We ran r2SCAN on S_As (site 2 of 5) in In4Al3P2As5 (space group P1) (1 in every 10 substituted) and found that its calculated widest DOS gap near the Fermi level EF is 1.080 eV and its calculated energy gap between occupied and unoccupied states is 0.000 eV. We ran MS1 on a neutral Ge-on-Sn antisite in Sn2GeSi (space group I-42d) (32-atom cell, from the pure elements) (remark: doubtful: it includes the strain energy of another functional's geometry) and found that its defect formation energy is 0.0 eV. We ran HSE06 on the (11-20) Ti2Ta2Ru3Cu surface (space group R3m) (10.9 Å thick film) and found that its calculated band gap Eg is 0.0 eV. When Rb2MnCl4 (space group I4/mmm) is calculated with PBEsol+DMFT, the largest lasting magnetic moment of any d shell in the paramagnetic regime is 4.861 Bohr magnetons and the maximum equal-time d-shell moment is 4.875 Bohr magnetons. We ran HSE03 on the (1 1 0) Na2Tl3Br5 surface (space group C2/m) (8.4 Å thick film) and found that its calculated min. direct gap is 3.726 eV. When the (1 0 0) Na3CoO2 surface (space group P4_2/mnm) (13.9 Å thick film) is calculated with r2SCAN (remark: doubtful: the cells may be in different spin or electronic states, so their differences needn't come from the stated change), the surface energy is 0.5 J/m2. We ran HSE03 on Cd substituting for In (site 3 of 5) in In5GaP2Sb4 (space group P1) (1 in 10) and found that its DOS near EF (about ±0.4 eV) is 0.162 states/eV per atom. We ran PBEsol on W_Nb in layered LiNbO2 (1 in every 8 substituted) and found that its substitutional energy is 3.4 eV. We ran SOGGA on Va_Al[0] (site 3 of 3) in TiRh4Al3 (space group P4/mmm) (32-atom cell, μi = μi(pure element)) (remark: doubtful: it includes the strain energy of another functional's geometry) and found that its defect formation energy is 2.4 eV. When TiVAl2 (space group I4/mmm) is calculated with r2SCAN+SOC, the DOS near EF (about ±0.2 eV) is 0.610 states/eV per atom. When Sc3Ru2Ni (space group P4/mmm) is calculated with MACE-MPA-0 (machine-learned potential), the atomic volume is 16 Å³ per atom. When a neutral O vacancy (next to 2 Cu) in Ba3RuCu2O9 (space group P-3m1) (30-atom cell, from the pure elements) is calculated with MACE-MPA-0 (machine-learned potential), the defect formation energy is 0.3 eV. When the (1 1 0) MgZn2Te3 surface (space group C222_1) (5.9 Å thick film) is calculated with HSE06, the calculated band gap Eg is 2.9 eV. When RuFeSi (space group Cmcm) is calculated with LDA, the DOS near EF (about ±0.4 eV) is 0.997 states/eV per atom, the spin polarisation in the vicinity of the Fermi level is -17.35 % and the maximum site-projected spin moment is 1.472 Bohr magnetons. We ran PBEsol+D3(BJ) on the (1 0 0) ordered Mg0.4Cd0.6Te surface (space group I-4m2) (4.6 Å thick film) and found that its CBM depth below vacuum is 3.1 eV. We ran r2SCAN+rVV10 on the (1 0 0) LaScPt2Zn surface (space group I-4m2) (8.1 Å thick film) and found that its E_vac − EF is 3.5 eV. We ran HSE06 on the (1 1 0) LiAlSe2 surface (space group I-42d) (10.3 Å thick film) and found that its average distance from each atom to its closest neighbor is 2.386 Å, its separation of the film's two opposite outermost atomic planes is 8.954 Å and its minimum distance between any two atoms is 2.241 Å. When Ru2CoNi (space group Pmmm) is calculated with LDA, the DOS near EF (about ±0.4 eV) is 1.397 states/eV per atom, the spin polarisation in the vicinity of the Fermi level is -3.69 % and the maximum site-projected spin moment is 0.769 Bohr magnetons. When Va_O[0] (next to 3 Ga and 1 In) in In2Ga2SnO8 (space group C2/m) (supercell of 39 atoms) is calculated with r2SCAN, the mean radial shift ⟨Δr⟩ of the defect's first neighbours (negative if inward) is -0.049 Å and the displacement d_max of the most displaced host atom is 0.544 Å. When Y_In[0] (next to 6 Pd) in YPtPdIn (space group P-3m1) (32-atom cell, μi = μi(pure element)) is calculated with HSE06 (remark: doubtful: it includes the strain energy of another functional's geometry), the defect formation energy is -0.1 eV. When Sc_Ir in NbIr (space group P4/mmm) (1 in every 16 substituted) is calculated with PET-OMAD-S (machine-learned potential), the substitutional energy is 1.2 eV. When ordered Al1.5In0.5Ge2O7 (space group R-3m) is calculated with TM, the calculated band gap Eg is 2.3 eV. We ran PBEsol on ordered ZnSe0.75Te0.25 (space group Amm2) and found that its calculated widest DOS gap near the Fermi level EF is 0.717 eV and its calculated energy gap between occupied and unoccupied states is 0.717 eV. We ran r2SCAN on ordered LaZnAl0.75In0.25 (space group Pm) and found that its E_form is -0.5 eV atom⁻¹. We ran MACE-MPA-0 (machine-learned potential) on Zr_Hf in Hf2Ti2Al3 (space group Cmmm) (1 in every 8 substituted) and found that its substitutional energy is -0.1 eV. We ran PET-OMat-S (machine-learned potential) on the (1 0 0) Sc2GeTe4 surface (space group I-4m2) (5.8 Å thick film) and found that its surface energy is 0.1 J/m2. We ran r2SCAN+D3(BJ) on the (11-20) CsNaPH surface (space group P3m1) (10.2 Å thick film) and found that its calculated min. direct gap is 1.324 eV. We ran PBEsol on a (001) film of ScGaAl (about 8 Å thick (on the ordered crystal's own axes)) and found that its E_vac − EF is 3.4 eV. When Mn_Nb in monoclinic AlNbO4 (1 in every 6 substituted) is calculated with PBEsol (remark: doubtful: the cell isn't fully relaxed), the substitutional energy is 5.6 eV. We ran PBEsol on the (0 0 1) ZrAg4 surface (space group Immm) (14.5 Å thick film) and found that its DOS near EF (about ±0.2 eV) is 0.467 states/eV per atom. We ran r2SCAN on double perovskite Ba2YbNbO6 (remark: 4f levels left out) and found that its calculated widest DOS gap near the Fermi level EF is 3.516 eV and its calculated energy gap between occupied and unoccupied states is 3.516 eV. We ran SevenNet-0 (machine-learned potential) on Va_Sb[0] (next to 1 Al and 3 Ga) in Ga2AlSb3 (space group Cm) (36-atom cell, μi = μi(pure element)) and found that its defect formation energy is 2.1 eV.